Simulation summary

cubic Ir1 Mn7 (Fm-3m), uniaxial strain ε = +0.5% along [001]; GGA-PBEsol (remark: doubtful); net spin moment: 0.0 μB per atom
monoclinic Se2 Te2 V3 (C2/m), spins antiparallel between neighbouring (010) planes; GGA-PBEsol; net spin moment: 0.0 μB per atom
hexagonal Nb3 Se8 V1 (P-6m2); SCAN+rVV10 (remark: doubtful: a missing or small moment may come from starting with too little spin, or none); net spin moment: 0.1 μB per atom
tetragonal Al8 Mo4 U1 (I4/mmm); r²SCAN+SOC; net spin moment: 0.1 μB per atom
orthorhombic Co1 Fe2 Ni5 (Pmmm), uniaxial strain ε = +1.2% along [001]; GGA-PBEsol; net spin moment: 1.3 μB per atom
Pu2Pt2Ge (P4/mbm); r²SCAN-L (remark: not the ground state); net spin moment: 2.0 μB per atom
EuPt (Cmcm); r2SCAN meta-GGA; net spin moment: 3.4 μB per atom
CuMoO4-III (P-1); GGA-PBEsol (remark: not the ground state; doubtful); net spin moment: 0.1 μB per atom